Simulation summary

At the ωB97M-V/C-PCM//B3LYP-D4 level, Ga–As hydrolysis (cluster: GaCl2(H2O)-AsH2, model for: GaAs, reagent and solvent: water) (extra explicit H2O: 3, medium: pure water, reaction: hydrolysis) (remark: this method missed its lab check; the change with temperature is unreliable; the metal has fewer neighbors than in many solids, so may react far more easily than its film; the metal may hold too few waters; ωB97M-V's barriers on metals are below measured ones) shows a decadic logarithm of the Eyring–Polanyi rate per bond in s⁻¹ at 80 °C in neat water of 1.0 and a decadic logarithm of the Eyring–Polanyi rate per bond in s⁻¹ at 160 °C in neat water of 1.5.